At the r2SCAN on r2SCAN+rVV10 geometries level, reacted Zr(NEtMe)4 (split into C9H24N3Zr (on Mo and O) and C3H8N (on Mo)) on O-covered Mo(110) (0.50 ML, threefold sites, 2×1) (coverage 0.55 per nm²) (remark: other products may be lower) shows a work function with the adsorbate of 3.81 eV.
At the optB88-vdW//rev-vdW-DF2 level, AlCl2F* dissociation to AlCl2* + F* on the (110) face of Al-terminated D0₂₃ (ZrAl3-type) ZrAl3 (remark: this method puts whole depositions too far uphill) shows a reaction energy (each species adsorbed separately) of 0.29 eV.
According to HISS, Cu incorporated on the Y sublattice in cubic yttrium(III) oxide (space group Ia-3) (on the Y site with 6 O neighbours at a mean 2.28 Å, net spin 2 μB at charge 0 and 1 μB at charge -1, in a metastable form at charge 0) (remark: the host also self-traps holes; such values missed their lab check) has a vertical emission energy if radiative (hole capture at charge -1) of 0.46 eV and a vertical photoionization energy (hole release from charge 0) of 3.14 eV.
At the ωB97M-V//ωB97X-D3(BJ) level, the conversion of gaseous Ta((CH3)3CN)(N(CH3)2)3 and Si2H6 into gaseous Ta(SiH3NC(CH3)3)(N(CH3)2)3(SiH3) via addition (remark: not checked against measurements) shows a reaction enthalpy at 298 K of -28.7 kJ/mol, a Gibbs energy of reaction at 100 °C and 1 bar of 45.1 kJ/mol, a Gibbs energy of reaction at 200 °C and 1 bar of 64.4 kJ/mol, a Gibbs energy of reaction at 300 °C and 1 bar of 83.4 kJ/mol and a Gibbs energy of reaction at 400 °C and 1 bar of 102.2 kJ/mol.